DFT results

At the transition-state theory on r2SCAN+rVV10 level, the etch step (*N)2SiF2 + HF(g) + H2O(g) → (*N)SiF3 + *NH + H2O(g) (HF breaking the Si-N back bond, with H2O as the proton's relay; once the site has reacted with 1 HF) on amorphous Si3N4 with 4.3 NH2 and 4.3 NH per nm² (at the Si that starts bonded to F at 1.59, F at 1.61, N at 1.73 and N at 1.75 Å, whose 1.73 Å bond breaks, 1.16 nm² cell) (remark: this method missed its lab check on barriers; its edge-sharing tetrahedra may be unusually reactive; one patch of a glass that a learned potential made; one site of one small amorphous model; the surface is metastable, as it has a lower form) shows a log10 of the rate constant in s⁻¹ for reaction from the adsorbed state at 25 °C of -9.7, a log10 of the rate constant in s⁻¹ for reaction from the adsorbed state at 250 °C of -0.7 and a log10 of the rate constant in s⁻¹ for reaction from the adsorbed state at 600 °C of 4.1.

According to transition-state theory on HSE06-D3(BJ)//r2SCAN+rVV10, the etch step (*Si)2SiBr2 → the surface without it + SiBr2(g) (SiBr2 leaving; once the site has reacted with 1 HBr) on Si(111) with one Br on each top Si atom (1.15 nm² supercell) (remark: r2SCAN+rVV10 missed its lab check on barriers; includes the strain of a crowded layer; other bonds change too) has a log10 of the barrier-crossing rate constant in s⁻¹ at 25 °C of -4.4, a log10 of the barrier-crossing rate constant in s⁻¹ at 250 °C of 3.4 and a log10 of the barrier-crossing rate constant in s⁻¹ at 600 °C of 7.6.